At the HSE06 ΔSCF level, a Ga atom (bonded to 4 N at 1.84 to 1.96 Å; 1.8 Å from the defect's centre; 1.5 Å into the GaN from the interface at the N face (000-1) of GaN) at an N dangling bond (backed by three Ga) (charge -1; 0.9 Å into the GaN from the interface at the N face (000-1) of GaN) in a stack of Si3N4/GaN system (polar GaN orientations) (remark: atoms' shifts narrowly missed their lab check; one small model of the interface) shows an E_B(Ga 2p, with defect) − E_B(Ga 2p, same atom without defect) of -0.99 eV.
At the binary-encounter-Bethe (BEB) theory on Hartree-Fock orbitals with an ωB97M-V threshold level, gaseous NFBr (name: bromofluoronitrogen) (remark: this method missed its lab check) shows a peak total electron-impact ionisation cross-section of 5.99 Å².
According to RPBE on rescaled r2SCAN geometries, a P_i center in nickel monosilicide (NiSi) in Pnma, #62 (minimum-energy position, for PH3 decomposing to dissolved P and free H2) (remark: not checked against measurements; the lowest interstitial has a host atom off its site, which may take a high barrier to reach; in the undisturbed crystal it would dissolve less, bind to vacancies much more strongly and perhaps move faster) has a solution energy E_sol excluding zero-point energy of 2.68 eV and a solution energy including r2SCAN zero-point energy of 2.51 eV.
At the PBEsol on HSE06 geometries level, the C_O–Hf_Zr center in baddeleyite (zirconium oxide) (-1 charge state, spin-1/2, at the O site with 4 Zr neighbors at an average distance of 2.21 Å, near-C1 symmetry) (remark: this charge is never the stable one) shows a spin population summed over all C atoms of 0.64 electrons, a spin population summed over all Hf atoms of 0.00 electrons, a spin population summed over all O atoms of 0.23 electrons and a spin population summed over all Zr atoms of 0.13 electrons.
According to r2SCAN molecular dynamics, the recoil ejection of F from the surface of initially bare Mo(100), then modified (added F: 5.1 per nm²) (kick along the outward normal to the F atom, which has 2 F-Mo bonds to the surface and is outermost, 0.79 nm² cell at 0 K, one trajectory after a recoil of 6.045 eV) (remark: the fragment may still share charge with the slab where its flight was stopped) has an atomic-sphere-projected spin magnetic moment of the fluorine at 7.06 fs into the trajectory of 0.00 Bohr magnetons, an atomic-sphere-projected spin magnetic moment of the fluorine at 15.05 fs into the trajectory of 0.00 Bohr magnetons, an atomic-sphere-projected spin magnetic moment of the fluorine at 22.84 fs into the trajectory of 0.00 Bohr magnetons, an atomic-sphere-projected spin magnetic moment of the fluorine at 33.9 fs into the trajectory of 0.20 Bohr magnetons and an atomic-sphere-projected spin magnetic moment of the fluorine at 46.8 fs into the trajectory of 0.35 Bohr magnetons.
At the r2SCAN level, Si3Ge (space group P-4m2) in which B replaces 0.521% of the Si atoms (1.9×10²⁰ cm⁻³) (ordered-alloy host, neutral dopant superlattice, 4 Si nearest neighbors, lattice fixed at the undoped r2SCAN value, -42m site, without SOC) (remark: not checked against measurements; another form is close in energy, and other methods may prefer it) shows a Γ→Z conduction valley energy at fraction 0.33 relative to the conduction band edge (undoped host) of 0.189 eV and a change on doping of the conduction-band valley energy at 0.33 from Γ to Z relative to E_C of 0.008 eV.
According to rev-vdW-DF2, an ordered monolayer of the sulfonic acid C8H18O3S (R-SO3H → RSO3* + H*, R = octyl, H* on a surface anion) on bare α-Al2O3(1-102) (2.74 molecules per nm², 2 per cell) (remark: this kind of calculation missed its lab check; such changes were mostly too negative) has a work function change upon coating (vacuum level shift, no band bending) of -0.26 eV.
At the r2SCAN level, one O atom captured by the B monovacancy in hafnium diboride (HfB2) in P6/mmm, #191 (remark: not checked against measurements) shows a base-10 logarithm of the number of vacancies per host atom needed to bind half of the oxygen atoms at 100 °C of -40.5, a base-10 logarithm of the number of vacancies per host atom needed to bind half of the oxygen atoms at 400 °C of -22.8 and a base-10 logarithm of the number of vacancies per host atom needed to bind half of the oxygen atoms at 800 °C of -14.7.
According to ωB97X-D3(BJ), the transition state of the gas-phase ligand exchange TaBr5 + GeH4 → TaHBr4 + GeH3Br (singlet path) has an interatomic distance R(Ge-Br) of the incipient bond of 2.60 angstrom and a Mayer bond order of the developing germanium–bromine bond of 0.51.
According to LDA on r2SCAN+rVV10 geometries, a parallel-plate capacitor of wurtzite-type Ga0.67Sc0.33N(0001) with both Mo(110) plates grounded (8 cation planes thick, ordered alloy with zigzag chains of the minority cation, bcc Mo strained to the film, single domain) (remark: the same calculation in HSE06 missed its lab check; the electrode is strained by up to 5.2%; an interface reacted) has an electron barrier Φ_e at the interface with negative bound polarization charge of 1.14 eV, an electron injection barrier at the electrode to which the polarization points of 1.23 eV, a Schottky barrier for holes Φ_Bp (P away from the contact) of 1.94 eV and a Φ_p (P pointing toward the interface) of 1.84 eV.
At the r2SCAN level, a Bi_Mg center in MgZn3Se4 in P-43m, #215 (ordered alloy) (remark: this charge state isn't settled) shows a Bi–Se nearest-neighbour bond length for charge +2 of 2.74 angstrom and an off-center displacement of Bi (charge state +2) of 0.00 angstrom.
At the harmonic transition-state theory on rev-vdW-DF2 level, SiFI(a) → SiF(a) + I(a) on CoSi2(110)-Co/Si (remark: this method missed its lab check on barriers) shows a log10(k_1/s⁻¹), forward step, T = 200 °C of 10.1, a log10(k_1/s⁻¹), forward step, T = 300 °C of 10.5, a log10(k_1/s⁻¹), forward step, T = 400 °C of 10.8 and a log10 of the reverse rate constant in s⁻¹ at 300 °C, per site at unit coverages of 5.2.